Relaxed structures from a DFT study of interstitial O near the interface of SiO2 on the polar faces of 4H-SiC

They can include metastable forms and reference structures, such as a clean host or a free molecule. Learned potentials proposed many of the starting structures, and made any amorphous part.

A periodic cell (C182H16O127Si240, charge -2), relaxed in HSE06:
565
Lattice="10.6704 11.089 0 -11.524 11.089 0 -0.8096 0.6209 25.9901" pbc="T T T"
C 3.639 15.714 0.518
C -7.922 7.623 0.643
C 6.196 6.816 0.7
C -4.939 6.857 0.707
C 3.182 7.559 0.675
C -2.83 9.041 0.701
C 8.294 9.029 0.729
C 4.514 12.701 0.656
C -6.589 12.754 0.678
C 0.563 16.379 0.74
C 1.91 2.381 0.827
C -1.073 3.041 0.824
C 0.974 5.287 0.756
C -1.91 6.065 0.808
C 0.19 8.277 0.825
C -5.786 9.821 0.808
C 5.32 9.79 0.793
C 2.334 10.512 0.768
C -8.761 10.568 0.786
C -0.661 11.194 0.777
C 10.447 11.2 0.801
C -3.55 12.136 0.756
C 7.55 12.119 0.757
C 1.477 13.449 0.769
C -1.492 14.137 0.813
C -4.478 14.982 0.804
C 6.612 14.967 0.792
C -2.314 17.146 0.837
C -0.228 19.375 0.83
C 4.067 4.6 0.867
Si 2.794 5.798 1.24
Si 3.213 13.966 1.239
Si 2.338 16.936 1.186
Si -3.236 7.323 1.343
Si 4.883 8.034 1.305
Si -6.214 8.088 1.343
Si 1.931 8.762 1.345
Si -4.058 10.333 1.294
Si 7.038 10.306 1.284
Si -7.878 14.031 1.342
Si -5.819 16.19 1.337
Si 5.318 16.21 1.299
Si 0.624 3.576 1.415
Si -2.349 4.314 1.4
Si -0.21 6.573 1.445
Si -1.103 9.489 1.376
Si 4.042 11.004 1.359
Si -7.048 11.07 1.373
Si 1.059 11.715 1.372
Si -10.043 11.76 1.416
Si 6.176 13.247 1.357
Si -4.925 13.279 1.36
Si 0.199 14.653 1.396
Si -2.783 15.404 1.41
Si -3.664 18.391 1.357
Si 1.481 19.915 1.36
Si -1.531 20.586 1.399
Si -1.876 12.446 1.512
Si 9.218 12.445 1.523
Si -0.635 17.666 1.455
C 2.335 16.925 3.137
C 2.728 5.842 3.216
C -3.219 7.317 3.234
C -6.212 8.065 3.227
C 4.893 8.05 3.221
C -4.056 10.31 3.21
C 7.041 10.3 3.207
C 4.044 11.019 3.247
C 6.174 13.228 3.246
C 3.204 13.975 3.17
C 5.308 16.193 3.202
C 1.489 19.889 3.249
C 0.626 3.599 3.298
C -2.357 4.35 3.275
C -0.223 6.564 3.307
C 1.911 8.788 3.251
C -1.094 9.515 3.265
C -7.052 11.033 3.261
C -10.045 11.745 3.296
C 1.054 11.744 3.262
C -1.91 12.471 3.348
C -4.919 13.238 3.256
C -7.904 13.945 3.269
C 0.208 14.688 3.275
C -2.773 15.439 3.286
C -5.754 16.201 3.266
C -0.633 17.653 3.309
C -3.631 18.4 3.25
C -1.513 20.602 3.281
C 9.184 12.466 3.357
Si 4.453 6.323 3.837
Si -4.498 8.569 3.837
Si 6.595 8.553 3.836
Si 4.891 14.465 3.843
Si 1.927 15.204 3.825
Si 4.031 17.424 3.827
Si 0.221 1.888 3.938
Si 2.352 4.118 3.861
Si -0.643 4.838 3.901
Si -3.652 5.59 3.852
Si 1.499 7.063 3.882
Si -1.51 7.797 3.887
Si -7.479 9.306 3.87
Si 3.618 9.281 3.859
Si 0.632 10.011 3.875
Si -2.361 10.744 3.904
Si 8.73 10.739 3.908
Si -5.347 11.521 3.872
Si 5.749 11.502 3.862
Si 2.769 12.25 3.853
Si -8.331 12.254 3.903
Si -0.202 12.971 3.921
Si -3.218 13.718 3.899
Si 7.878 13.713 3.894
Si -6.208 14.478 3.87
Si -1.067 15.923 3.899
Si -4.073 16.679 3.883
Si 1.082 18.156 3.86
Si -1.935 18.885 3.897
Si 0.199 21.109 3.895
C -3.652 5.592 5.748
C -4.503 8.561 5.74
C 6.598 8.556 5.744
C 4.892 14.463 5.747
C 1.927 15.207 5.739
C 4.033 17.426 5.733
C 0.206 1.887 5.814
C 2.345 4.115 5.771
C -0.652 4.844 5.783
C 4.46 6.338 5.752
C 1.487 7.074 5.778
C -1.513 7.804 5.774
C -7.482 9.296 5.769
C 3.614 9.294 5.764
C 0.625 10.026 5.777
C -2.368 10.75 5.787
C 8.729 10.745 5.79
C -5.349 11.501 5.768
C 5.748 11.497 5.759
C -8.336 12.24 5.8
C 2.764 12.254 5.762
C -0.217 12.98 5.8
C -3.218 13.716 5.783
C 7.874 13.714 5.777
C -6.2 14.462 5.774
C -1.069 15.931 5.781
C -4.061 16.682 5.777
C 1.076 18.155 5.757
C -1.93 18.889 5.782
C 0.2 21.108 5.79
Si 0.645 3.621 6.388
Si -2.366 4.356 6.37
Si 2.766 5.84 6.387
Si -0.216 6.576 6.374
Si -3.229 7.324 6.359
Si -6.206 8.061 6.37
Si 4.891 8.058 6.37
Si 1.911 8.794 6.389
Si -1.081 9.526 6.396
Si -4.077 10.274 6.396
Si 7.019 10.267 6.395
Si -7.053 11.016 6.402
Si 4.042 11.015 6.386
Si -10.038 11.745 6.416
Si 1.062 11.749 6.4
Si -1.938 12.479 6.385
Si 9.156 12.475 6.386
Si -4.931 13.223 6.385
Si 6.163 13.217 6.375
Si -7.904 13.971 6.396
Si 3.193 13.972 6.384
Si 0.223 14.71 6.381
Si -2.785 15.445 6.381
Si -5.784 16.197 6.365
Si 5.308 16.193 6.357
Si 2.344 16.925 6.383
Si -0.635 17.661 6.373
Si -3.651 18.412 6.37
Si 1.488 19.88 6.393
Si -1.508 20.612 6.404
C -3.234 7.329 8.238
C 5.302 16.197 8.243
C -3.656 18.421 8.248
C 0.644 3.622 8.264
C -2.367 4.353 8.25
C 2.763 5.841 8.287
C -0.214 6.579 8.25
C -6.207 8.059 8.268
C 4.893 8.064 8.269
C -9.185 8.792 8.286
C 1.911 8.799 8.282
C -1.082 9.532 8.284
C -4.078 10.276 8.291
C 7.017 10.276 8.291
C -7.055 11.012 8.298
C 4.038 11.017 8.288
C -10.044 11.751 8.304
C 1.058 11.756 8.294
C -1.94 12.476 8.261
C 9.151 12.473 8.259
C -4.934 13.21 8.269
C 6.156 13.21 8.261
C -7.904 13.967 8.295
C 3.191 13.97 8.287
C 0.225 14.713 8.262
C -2.784 15.441 8.262
C -5.789 16.199 8.252
C 2.337 16.926 8.284
C -0.633 17.667 8.253
C -1.509 20.619 8.29
Si -1.058 3.1 8.841
Si -1.934 6.111 8.82
Si -4.527 14.943 8.838
Si 6.566 14.941 8.831
Si -2.357 17.201 8.827
Si 1.054 5.344 8.9
Si -4.93 6.827 8.885
Si -7.904 7.561 8.916
Si 3.194 7.568 8.906
Si 0.202 8.298 8.896
Si -2.796 9.042 8.9
Si -5.782 9.778 8.923
Si 5.311 9.781 8.92
Si -8.76 10.518 8.917
Si 2.336 10.521 8.914
Si -11.76 11.262 8.909
Si -0.658 11.262 8.905
Si -3.643 12.003 8.916
Si 7.449 12.002 8.913
Si -6.633 12.734 8.938
Si 4.459 12.735 8.938
Si -9.61 13.485 8.919
Si 1.488 13.486 8.923
Si -1.477 14.19 8.851
Si -7.483 15.694 8.909
Si 3.611 15.692 8.916
Si 0.63 16.431 8.911
Si -5.356 17.919 8.889
Si -0.224 19.386 8.903
Si -3.225 20.132 8.906
C -1.051 3.088 10.698
C -1.937 6.117 10.668
C -1.467 14.179 10.712
C -4.537 14.934 10.689
C 6.553 14.933 10.682
C -2.359 17.208 10.677
C 1.05 5.341 10.803
C -4.931 6.826 10.784
C -7.903 7.564 10.822
C 3.197 7.576 10.805
C 0.196 8.293 10.787
C -2.8 9.042 10.796
C -5.785 9.778 10.828
C 5.31 9.785 10.827
C -8.766 10.519 10.806
C 2.329 10.526 10.804
C -11.766 11.271 10.799
C -0.665 11.271 10.798
C -3.642 12.009 10.828
C 7.45 12.009 10.824
C -9.614 13.493 10.819
C 1.483 13.497 10.832
C -7.48 15.694 10.811
C 3.612 15.694 10.824
C 0.626 16.429 10.823
C -5.357 17.92 10.787
C -0.231 19.381 10.794
C -3.228 20.133 10.801
C -6.636 12.731 10.864
C 4.453 12.736 10.871
Si -2.367 4.351 11.081
Si -2.789 15.441 11.09
Si -1.512 1.423 11.446
Si 0.599 3.616 11.425
Si -5.325 5.09 11.385
Si 2.769 5.85 11.41
Si -0.258 6.558 11.382
Si -3.214 7.296 11.381
Si -9.198 8.796 11.418
Si 1.899 8.8 11.409
Si -1.082 9.539 11.389
Si -4.075 10.278 11.436
Si 7.019 10.279 11.438
Si -10.051 11.762 11.397
Si 1.046 11.763 11.406
Si -4.916 13.251 11.449
Si 6.178 13.251 11.447
Si -5.751 16.181 11.382
Si -0.684 17.648 11.398
Si -3.641 18.387 11.387
Si -1.511 20.629 11.394
Si -6.196 8.057 11.461
Si 4.9 8.062 11.458
Si -7.071 10.994 11.478
Si 4.021 10.996 11.482
Si -1.934 12.512 11.451
Si -7.916 13.983 11.474
Si 3.175 13.987 11.5
Si 0.178 14.707 11.457
Si 2.339 16.929 11.452
C -2.362 4.335 12.804
C -2.785 15.426 12.814
C -5.28 5.08 13.266
C 2.789 5.868 13.289
C -0.288 6.528 13.283
C -3.198 7.266 13.276
C -9.22 8.795 13.294
C 1.874 8.795 13.283
C -1.083 9.555 13.258
C -4.08 10.28 13.324
C 7.016 10.28 13.326
C -10.049 11.764 13.252
C 1.046 11.765 13.264
C -5.708 16.172 13.264
C -0.714 17.619 13.3
C -3.625 18.357 13.283
C -1.51 20.645 13.263
C -1.516 1.45 13.42
C 0.559 3.619 13.359
C -6.182 8.054 13.403
C 4.913 8.058 13.402
C -7.077 10.979 13.404
C 4.015 10.977 13.41
C -1.943 12.54 13.427
C -4.906 13.269 13.385
C 6.192 13.266 13.38
C -7.936 14.002 13.421
C 0.135 14.712 13.411
C 2.357 16.946 13.356
C 3.153 14.009 13.466
Si -0.9 4.787 13.82
Si -3.457 5.433 13.783
Si -1.503 7.811 13.837
Si -1.333 15.88 13.843
Si -3.889 16.524 13.788
Si -1.932 18.903 13.847
Si -2.741 2.879 13.863
Si 2.258 4.195 13.922
Si -6.543 6.297 13.918
Si 4.543 6.299 13.896
Si 1.425 7.062 13.859
Si -4.437 8.525 13.949
Si -10.482 10.047 13.876
Si 0.614 10.043 13.878
Si -2.37 10.773 13.92
Si 8.726 10.774 13.923
Si -8.367 12.237 13.947
Si -3.171 13.969 13.871
Si 0.993 18.16 13.892
Si 0.225 1.876 13.967
Si 6.658 8.526 13.954
Si -7.544 9.216 14.035
Si 3.544 9.209 14.04
Si -5.356 11.521 13.967
Si 5.739 11.519 13.966
Si 2.728 12.233 13.964
Si -0.206 12.959 13.993
Si -6.184 14.508 13.951
Si 4.921 14.503 13.958
Si 1.815 15.286 14.04
C -2.367 4.402 15.119
C -2.808 15.494 15.13
H 1.279 7.123 15.305
H 0.836 18.233 15.34
O 2.028 4.525 15.497
O -6.306 6.166 15.547
O 4.731 6.167 15.53
O -1.567 7.943 15.468
O -10.434 10.224 15.519
O 0.66 10.208 15.523
O -2.367 10.512 15.549
O -1.995 19.036 15.478
O 0.423 1.671 15.627
O -4.117 8.562 15.578
O 6.98 8.563 15.585
O 8.728 10.513 15.552
O -5.457 11.541 15.584
O 5.635 11.544 15.582
O -8.582 12.127 15.577
O 2.51 12.111 15.593
O -6.064 14.732 15.585
O 5.084 14.723 15.588
O -7.773 8.946 15.656
O 3.29 8.921 15.657
O -0.013 12.739 15.654
O 1.551 15.587 15.654
Si -2.623 9.003 16.11
Si -3.05 20.095 16.121
H -2.377 4.444 16.204
Si -10.008 11.646 16.203
Si 1.087 11.625 16.221
H -2.827 15.534 16.215
Si -6.417 16.014 16.511
Si 4.749 16.006 16.514
H -0.748 1.798 17.016
Si 2.31 5.128 16.956
O 2.346 6.742 17.088
Si 3.01 8.232 17.12
Si -8.054 8.273 17.121
Si -5.339 11.883 17.146
H -1.162 12.861 17.102
Si 1.963 16.239 17.088
O 2.017 17.853 17.086
Si 5.743 11.848 17.151
O -4.102 12.899 17.331
O 6.968 12.866 17.372
O -7.745 15.685 17.373
O 3.437 15.663 17.391
O -5.338 16.389 17.644
O -4.846 5.286 17.653
O -2.389 8.959 17.677
O -6.675 12.622 17.694
O 4.403 12.579 17.711
O -2.805 20.049 17.69
O 4.464 8.173 17.813
O -9.9 11.506 17.805
O 1.198 11.487 17.822
O -1.126 1.552 17.869
O 1.246 4.353 17.883
O -6.629 8.259 17.861
O 5.977 10.409 17.866
O -5.093 10.463 17.896
O -9.088 9.106 18.045
O -1.543 12.663 17.965
O 2.024 9.092 18.076
O 1.067 15.706 18.322
Si -2.951 13.288 18.395
Si 8.167 13.267 18.378
O -2.402 3.803 18.476
O -2.835 14.911 18.496
O -2.213 6.505 18.689
Si -5.57 9.135 18.694
Si 5.506 9.069 18.65
O -2.619 17.606 18.742
Si -2.766 8.011 18.924
Si -9.658 10.337 18.932
Si -3.182 19.113 18.947
O -4.375 8.11 19.042
O 6.731 8.088 19.029
Si 1.439 10.323 18.961
Si 4.084 13.317 19.123
Si -7.079 13.369 19.081
O -8.652 13.715 19.15
Si -5.24 5.039 19.247
Si -5.725 16.179 19.247
Si 1.665 3.684 19.302
O 2.527 13.714 19.275
O -6.181 14.645 19.403
O 5.018 14.581 19.402
Si -2.423 5.09 19.463
Si -2.88 16.188 19.495
H -6.282 5.944 19.721
O 0.027 10.05 19.682
Si 1.435 14.831 19.651
H -6.737 17.115 19.718
O -0.394 21.129 19.652
O -3.396 12.624 19.798
O 7.8 12.6 19.801
O 0.408 2.953 20.002
O 4.814 9.548 20.011
O -3.895 5.218 20.128
O -6.231 9.638 20.069
O -8.617 10.665 20.149
O -4.365 16.321 20.116
O 2.067 4.98 20.17
O -2.117 8.632 20.237
O 2.487 10.67 20.168
O -6.665 12.326 20.228
O 4.513 12.251 20.24
O 0.07 14.147 20.18
O -2.541 19.755 20.266
O -1.304 4.881 20.596
Si 4.039 10.781 20.688
Si -7.084 10.853 20.696
O -1.794 15.962 20.661
Si -1.073 9.708 20.826
Si -1.459 20.811 20.827
O 1.998 15.775 20.869
Si -0.463 3.63 21.206
O -1.931 11.003 21.295
O 9.275 11.031 21.34
Si -2.894 12.304 21.298
Si 8.289 12.32 21.311
Si -0.964 14.724 21.3
Si 1.767 5.362 21.712
O -1.984 13.573 21.746
O -1.496 2.523 21.757
O 1.11 6.833 21.804
O 0.626 17.817 21.762
O -0.368 8.997 22.072
O -0.693 20.104 22.062
O 0.632 4.268 22.233
O 4.547 10.75 22.22
O -4.223 12.14 22.227
O 6.955 12.092 22.214
Si 1.227 16.367 22.177
O -6.652 10.878 22.256
O 3.227 5.266 22.362
O -0.019 15.343 22.48
Si 0.132 7.651 22.817
Si -0.239 18.74 22.773
Si 5.665 11.569 23.083
Si -5.531 11.709 23.118
O -1.156 6.693 23.165
O -1.539 17.875 23.235
O 2.112 16.627 23.503
Si 3.711 5.465 23.913
O 4.864 12.724 23.852
O -6.309 12.918 23.85
O 0.71 19.049 24.049
O -2.273 4.441 24.144
O -2.657 15.537 24.129
O -6.298 17.173 24.072
O 0.871 8.066 24.155
O 3.555 14.747 24.236
O -6.026 5.974 24.331
O -7.183 8.159 24.277
O -4.478 8.319 24.287
O -2.437 10.435 24.338
O 6.226 10.681 24.289
O -4.993 10.756 24.304
O -1.721 13.128 24.347
O -4.72 19.351 24.317
O -1.303 2.038 24.356
O 4.136 8.42 24.376
O 2.355 9.886 24.383
O -8.686 10.135 24.372
O 0.015 11.21 24.361
O -11.058 11.263 24.367
O 2.277 12.485 24.358
O -8.877 12.703 24.388
O -7.71 15.016 24.371
O -2.761 21.48 24.379
Si -1.509 5.862 24.496
O 2.628 6.507 24.455
Si -1.908 16.953 24.506
Si 3.237 16.25 24.62
Si 2.474 8.204 24.74
Si -5.792 7.511 24.832
Si 5.403 7.538 24.802
Si -8.66 8.578 24.787
Si -3.839 9.751 24.835
Si 3.646 13.243 24.758
Si -7.511 13.499 24.786
Si 7.359 9.695 24.861
Si 1.545 11.132 24.896
Si -9.559 11.356 24.937
Si -1.437 11.624 24.903
Si 9.674 11.64 24.931
Si -2.277 3.113 25.093
Si -2.696 14.203 25.081
O -0.126 5.641 25.336
O -0.491 16.753 25.314
O -2.565 6.757 25.36
O -4.037 13.214 25.369
O 7.055 13.211 25.375
O -2.937 17.825 25.397
H 1.063 3.033 25.721
H -0.604 8.837 25.721
H 4.459 10.389 25.69
H -6.628 10.462 25.706
H 0.589 14.071 25.664
H -5.296 15.627 25.698
H 5.838 15.577 25.688
H -1.063 19.954 25.726
